Calculated properties

The reaction O-H* + InMe3 → O-InMe2* + CH4 (first ligand exchange) on Si(100)-(2×1), with one OH and one H on each dimer, and every OH on the same side of the row (1.18 nm² cell) was studied in transition-state theory on HSE06-D3(BJ)//r²SCAN+rVV10 with a ωB97M-V cluster correction (remark: r2SCAN+rVV10 missed its lab check on barriers), where its log10 of the rate of crossing the barrier in s⁻¹ (from the gas at 1 Torr, per free site, 100 °C) equals 3.4, its log10 of the rate of crossing the barrier in s⁻¹ (from the gas at 1 Torr, per free site, 200 °C) equals 2.9, its log10 of the rate of crossing the barrier in s⁻¹ (from the gas at 1 Torr, per free site, 300 °C) equals 2.5, its log10 of the rate of crossing the barrier in s⁻¹ (from the gas at 1 Torr, per free site, 400 °C) equals 2.3, its log10 of the rate constant of crossing the barrier in s⁻¹ (from the adsorbed state, 100 °C) equals 4.7 and its log10 of the rate constant of crossing the barrier in s⁻¹ (from the adsorbed state, 200 °C) equals 6.7.